Task: estimate the DFT (PBEsol) result for a (110) surface slab of InPd8 (~12 Å thick ({100} of the parent cubic lattice)).
Answer: DOS near EF (about ±0.2 eV) 1.273 states/eV per atom